Calculated properties

PBEsol gives rock-salt MgS a hole effective mass (harmonic mean over directions) of 0.484 m_0.